Calculated properties

Crystal & Space group & Case & Theory & Remark & Result \\
\hline
MnSb & - & (11-20) film, about 8 Å thick & r2SCAN & - & near-Fermi-level density of states (DOS, window half-width ≈ 0.2 eV) 0.445 states/eV per atom; spin polarisation of the electronic states near the Fermi level 10.14 %; maximum atom-resolved spin moment 3.778 Bohr magnetons \\
B2 PdCu & Pm-3m & (110) surface, 12.8 Å film & LDA & doubtful & near-Fermi-level density of states (DOS, window half-width ≈ 0.2 eV) 0.753 states/eV per atom \\
(111)-oriented fcc Al surface & - & 7.0 Å film & PBEsol & doubtful & near-Fermi-level density of states (DOS, window half-width ≈ 0.2 eV) 0.332 states/eV per atom \\
AlTaTe4 & P2/m & sheet, 2 layers & r2SCAN & doubtful: the k-mesh, or the interpolation on it, may be too coarse & near-Fermi-level density of states (DOS, window half-width ≈ 0.2 eV) 0.207 states/eV per atom \\